First-principles data

At the r2SCAN-D4//ωB97X-D3(BJ) level, an intermediate (INT) between the reactants WO2Cl2 + BH3 and the addition product WH(O)(BH2O)Cl2 in the gas phase (S = 0, new bonds formed and old bonds not yet broken) (remark: not checked against measurements) shows a relative enthalpy ΔH at 298 K (isolated reactants taken as zero) of -102.8 kJ mol⁻¹.

According to a collision-limit estimate on ωB97M(2)//PBE0-D3(BJ) with Lindemann falloff, the gas-phase reaction Al(CH3CH(CH2)CH3)2I → Al(CH3CH(CH2)CH3)I + CH3CH(CH2)CH3 (remark: not checked against measurements) has a lg(k_upper / s⁻¹) at 300 °C, 100 Pa of N2 of -9.4.